DFT results

| Formula | Space group | Theory | Remark | Result |
|---|---|---|---|---|
| NaYbMo2O8 | I-4 | r2SCAN shifted to the HSE06 gap | - | refractive index at 589 nm (across c) 2.02; refractive index at 589 nm (along c) 1.96 |
| ScRu2Sb | Fm-3m | r²SCAN | - | plasma frequency 0.80 eV; rms Fermi velocity 3.18 ×10⁵ m/s; resistivity times mean free path 351 ×10⁻¹⁶ Ω m² |
| Am(CO3)F | P-62m | HSE06 | - | calculated least direct gap 3.37 eV |
| Sc4NbGa3 | I4/mcm | r²SCAN | - | mean Bader basin volume (Sc) 12.5 Å³; mean Bader basin volume (Nb) 21.1 Å³; mean Bader basin volume (Ga) 27.7 Å³ |
| GeAs4Se8 | F-43m | r2SCAN+rVV10 | - | electrons per atom (filled shells, Se 4p) 4.3; band centre from the valence band top (filled shells, Se 4p) -2.73 eV |
| Sr3Ir2O9 | R-3c | r²SCAN | - | elastic constant (C11) 176 GPa; elastic constant (C12) 68.2 GPa; elastic constant (C13) 48.4 GPa; elastic constant (C33) 144 GPa; elastic constant (C44) 2.5 GPa; elastic constant (C14) -1.1 GPa |
| KYbP2O7 | P2_1/c | r²SCAN | - | magnetisation 0.069 T |
| LiPdF6 | R-3 | r²SCAN | - | resistivity times mean free path along worst axis 38.4 ×10⁻¹⁶ Ω m²; spin polarisation of current -100 % |
| Ba3PtAg2 | P2/m | r²SCAN | - | width of hyperbolic range 0.00 eV; mean interband ε2 from 800 to 2500 nm 22 |
| Ni2AuZn8 | C2/m | r²SCAN | - | mean Bader charge (Ni) -0.31 e; mean Bader charge (Au) -0.91 e; mean Bader charge (Zn) 0.19 e |
| Sc4Mg3Zr | P4/mmm | r²SCAN | - | volume 23.6 Å³ per atom |
| La3HfAs4 | Cmmm | r2SCAN+rVV10 | - | interband ε2 (0.5 eV) 3.2; interband ε2 (0.75 eV) 0.83; interband ε2 (1 eV) 0.63; interband ε2 (1.25 eV) 3.5; interband ε2 (1.5 eV) 7.0; interband ε2 (2 eV) 9.4 |
| Sr2RhPdZn | Imm2 | r²SCAN | - | field gradient Vzz (Sr) 5.22 ×10²¹ V/m²; field gradient's asymmetry (Sr) 0.98; quadrupole coupling size (Sr) 38.5 MHz; highest NQR line (Sr) 5.88 MHz; field gradient Vzz (Rh) -9.73 ×10²¹ V/m²; field gradient's asymmetry (Rh) 0.63 |
| C14H13BrN2O2S | P-1 | r2SCAN+rVV10 shifted to the HSE06 gap | - | onset of direct absorption at 1 per μm 3.75 eV; calculated onset above band gap 0.04 eV; onset of direct absorption at 10 per μm 3.75 eV; direct absorption at 589 nm 0.00 per μm; efficiency of an ideal solar cell 0.5 μm thick by direct absorption 0.4 % |
| YSc5S6 | C2/m | r²SCAN | - | absorption of a small sphere in water (400 to 700 nm) 58 μm²/μm³; absorption of a small sphere in water (700 to 1350 nm) 3.3 μm²/μm³ |
| YScTe | P4/nmm | r2SCAN+rVV10 | metallic, and in good metals electrons carry most of the heat | electronic thermal conductivity by Wiedemann Franz at 300 K (r2SCAN) 17 W/(m K); bulk over shear modulus 1.63; longitudinal sound speed 4.78 km/s; transverse sound speed 2.78 km/s; mean sound speed 3.08 km/s; Debye temperature 314 K; minimum lattice thermal conductivity 0.67 W/(m K) |
| Zr4BS3 | Cmmm | r²SCAN | - | electrons per atom (filled shells, Zr 4d) 3.0; band centre from the Fermi level (filled shells, Zr 4d) -3.41 eV; electrons per atom (filled shells, B 2p) 2.6; band centre from the Fermi level (filled shells, B 2p) -2.65 eV; electrons per atom (filled shells, S 3p) 4.6; band centre from the Fermi level (filled shells, S 3p) -5.63 eV |
| Y2Cu2Zn | Immm | r²SCAN | - | unscreened plasma energy of free electrons 4.10 eV; least unscreened plasma energy over polarisations 3.49 eV; lowest plasmon 12.89 eV; plasmonic quality −ε1/ε2 at 633 nm 0.92; sunlight absorbed by an opaque piece 33 %; daylight through a 10 nm film 35 % |
| Au8Zn2Al | C2/m | r²SCAN | - | calculated band gap with spin-orbit coupling 0.00 eV |
| SrNi4In | F-43m | r²SCAN | - | field gradient Vzz (Sr) 0.00 ×10²¹ V/m²; field gradient Vzz (Ni) -1.38 ×10²¹ V/m²; field gradient's asymmetry (Ni) 0.00; quadrupole coupling size (Ni) 5.42 MHz; highest NQR line (Ni) 2.71 MHz; field gradient Vzz (In) 0.00 ×10²¹ V/m² |
| CoPt3 | I4/mmm | r²SCAN | - | shear modulus 92.8 GPa; Young's modulus 247 GPa; Poisson ratio 0.33; density 18.5 g/cm³; hydrostatic bulk modulus 243 GPa; universal anisotropy index 0.43 |
| Ca3Pd8In | R3m | r²SCAN | - | field gradient Vzz (In) 0.11 ×10²¹ V/m²; field gradient's asymmetry (In) 0.00; quadrupole coupling size (In) 2.01 MHz; highest NQR line (In) 0.335 MHz |
| Tl2CaBr4 | Pbam | r2SCAN+rVV10 | - | hole mass (along a) 0.59 m_e; hole mass (along c) 0.61 m_e; hole mass (along b) 3.3 m_e |
| GaSeBr7 | Pc | r2SCAN+rVV10 | - | field gradient Vzz (Ga) -1.11 ×10²¹ V/m²; field gradient's asymmetry (Ga) 0.62; quadrupole coupling size (Ga) 4.60 MHz; highest NQR line (Ga) 2.45 MHz; field gradient Vzz (Se) -18.2 ×10²¹ V/m²; field gradient's asymmetry (Se) 0.26 |